We ran r2SCAN on an In atom (bonded to 6 O at 2.06 to 2.40 Å) in indium gallium oxide (amorphous, 1 In per 1 Ga) (quenched structure 8, no defects) (remark: such values missed their lab check, which had only other elements; a learned potential made the glass) and found that its ¹¹⁵In quadrupole coupling C_Q (eQV_zz/h) is -219 MHz and its ηQ is 0.85.
When an In atom (bonded to 5 O; 3.66 Å from the defect) at interstitial H (charge -1; as H on metal; nearest metals Zn at 1.7 Å, In at 1.9 Å, Zn at 2.9 Å, Zn at 3.3 Å and Zn at 3.4 Å) in indium zinc oxide (amorphous, 1 In per 1 Zn) is calculated with r2SCAN (remark: such values missed their lab check, which had only other elements; a learned potential made the glass; usually not the lowest form at this charge; includes a lasting rearrangement of the glass), the ¹¹⁵In quadrupole coupling C_Q (eQV_zz/h) is -203 MHz and the ηQ is 0.80.
When an In atom (with a share of the trapped electrons; neighbours O at 2.19, 2.22, 2.26 and 2.27 Å; nearest metal In at 2.85 Å; 2.15 Å from the defect) at an O vacancy (charge 0; the missing O was bonded to 3 In and 1 Zn; nearest metals In at 2.0 Å, In at 2.1 Å, In at 2.5 Å, Zn at 2.8 Å and In at 3.0 Å) in amorphous In-Zn oxide (In:Zn = 2:1) is calculated with LAK on r2SCAN geometries (remark: such values missed their lab check, which had only other elements; a learned potential made the glass; it may ionize in a larger cell; the sign means little, as η is near 1), the ¹¹⁵In quadrupole coupling C_Q (eQV_zz/h) is 108 MHz and the ηQ is 0.96.
When an In atom (bonded to 5 O; 2.95 Å from the defect) at an O vacancy holding two H (charge 0; as two H on metals; the missing O was bonded to 2 In and 1 Zn; nearest metals Zn at 1.9 Å, In at 2.2 Å, In at 2.4 Å, Zn at 3.2 Å and In at 3.4 Å) in indium zinc oxide (amorphous, 5 In per 1 Zn) is calculated with r2SCAN (remark: such values missed their lab check, which had only other elements; a learned potential made the glass; the structure isn't a minimum in HSE06), the ¹¹⁵In quadrupole coupling C_Q (eQV_zz/h) is -155 MHz and the ηQ is 0.89.
We ran LAK on r2SCAN geometries on an In atom (bonded to 5 O; 3.90 Å from the defect) at an O vacancy holding one H (charge -1; as H on metal; the missing O was bonded to 2 In and 1 Ga; nearest metals Ga at 1.9 Å, In at 2.3 Å, In at 2.3 Å, In at 3.3 Å and In at 3.5 Å) in a-In–Ga–Zn–O with cation ratio In:Ga:Zn = 3:2:1 (remark: such values missed their lab check, which had only other elements; a learned potential made the glass; it may ionize in a larger cell; metals trap two of the electrons, and in HSE06 such forms are almost never as stable as charge +1) and found that its ¹¹⁵In quadrupole coupling C_Q (eQV_zz/h) is 215 MHz.
We ran r2SCAN on an In atom (bonded to 6 O at 2.11 to 2.32 Å) in indium gallium oxide (amorphous, 2 In per 1 Ga) (quenched structure 4, no defects) (remark: such values missed their lab check, which had only other elements; a learned potential made the glass) and found that its ¹¹⁵In quadrupole coupling C_Q (eQV_zz/h) is 205 MHz and its ηQ is 0.80.
We ran r2SCAN on an In atom (bonded to 7 O; to 6 O without the defect; 2.66 Å from the defect) at interstitial H (charge +1; as a hydroxyl; nearest metals In at 2.4 Å, In at 2.7 Å, In at 2.7 Å, In at 2.8 Å and In at 2.8 Å) in amorphous In2O3 (remark: such values missed their lab check, which had only other elements; a learned potential made the glass) and found that its ¹¹⁵In quadrupole coupling C_Q (eQV_zz/h) is 233 MHz and its ηQ is 0.07.
We ran r2SCAN on an In atom (bonded to 6 O; 3.61 Å from the defect) at interstitial H (charge -1; as H on metal; nearest metals In at 1.8 Å, In at 1.9 Å, Ga at 2.8 Å, In at 3.1 Å and In at 3.4 Å) in indium gallium oxide (amorphous, 3 In per 1 Ga) (remark: such values missed their lab check, which had only other elements; a learned potential made the glass; usually not the lowest form at this charge) and found that its ¹¹⁵In quadrupole coupling C_Q (eQV_zz/h) is -379 MHz and its ηQ is 0.54.
When an In atom (bonded to 4 O; to 5 O without the defect; 2.69 Å from the defect) at an O vacancy holding one H (charge +1; as H on metal; the missing O was bonded to 2 In and 1 Ga; nearest metals Ga at 2.0 Å, In at 2.3 Å, In at 2.7 Å, Zn at 3.7 Å and Ga at 3.8 Å) in a-In–Ga–Zn–O with cation ratio In:Ga:Zn = 10:1:1 is calculated with HSE06 on r2SCAN geometries (remark: such values missed their lab check, which had only other elements; a learned potential made the glass), the ¹¹⁵In quadrupole coupling C_Q (eQV_zz/h) is -325 MHz.
When an In atom (neighbours O at 2.04, 2.08, 2.15, 2.32 and 2.37 Å; nearest metal Zn at 3.09 Å; 2.16 Å from the defect) at an O vacancy (charge +2; the missing O was bonded to 4 In; nearest metals In at 2.2 Å, In at 2.4 Å, In at 2.5 Å, In at 2.8 Å and Zn at 3.3 Å) in a-In–Ga–Zn–O with cation ratio In:Ga:Zn = 3:1:1 is calculated with LAK on r2SCAN geometries (remark: such values missed their lab check, which had only other elements; a learned potential made the glass; includes a lasting rearrangement of the glass), the ¹¹⁵In quadrupole coupling C_Q (eQV_zz/h) is -309 MHz and the ηQ is 0.64.